Simulation summary

[r2SCAN] BPTa2 (11-20) surface (No. 194), thickness t = 6.6 Å: work function = 4.41 eV
[r2SCAN] HfTiMoPd (P4mm), (110) surface, 9.1 Å film: work function = 4.26 eV
[r2SCAN] As2La2Rh (11-20) surface (No. 194), thickness t = 8.5 Å: work function = 3.59 eV
[PBEsol] GaIn7Se8, neutral vacancy on the In sublattice (V_{In}) (site 3 of 3) in a sheet, periodic cell with 32 atoms (remark: doubtful): work function = 5.65 eV